Simulation summary

| Formula | System | Functional | Remark | ΔE_B(O 1s, initial state) with respect to the pristine-film O average [eV] | Defect-induced initial-state shift in the O 1s binding energy of the same atom [eV] |
|---|---|---|---|---|---|
| InGaZnO4 (amorphous, low density, 5.53 g/cm³) | O atom (bonded to 1 In and 2 Ga; 3.75 Å from the defect) at interstitial H (charge -1; as H on metal; nearest metals In at 1.9 Å, In at 2.0 Å, In at 3.6 Å, In at 3.7 Å and In at 3.7 Å) | r²SCAN | not checked against measurements; a learned potential made the glass; usually not the lowest form at this charge; without the cell's charged background, about 0.2 eV higher per unit of positive charge; with the core hole its sign may differ | 0.20 | 0.03 |